1. trigonal PdTl₂F₆ in P3̄m1, (101̄0) face, 10.2 Å thick: DFT (PBEsol) surface energy 0.14 J/m2
2. rhombohedral NiPtO₃ in R3̄, (112̄0) face, 5.1 Å thick: SevenNet-l3i5 (machine-learned potential) (remark: not the ground state) surface energy 1.30 J/m2